{"formula": "TiCrF₆", "sg": "I4/mmm, tetragonal", "xc": "r2SCAN+U", "volume increase of the K-filled structure relative to the unfilled host [%]": 10.7, "average open-circuit voltage (OCV) for K insertion [V]": 2.82, "mean binding energy of potassium in the interstices [eV per atom]": 2.82, "ΔE vs. competing phases (K-filled host) [meV/atom]": 33, "magnitude of the volume change per added K atom [Å³]": 13.3}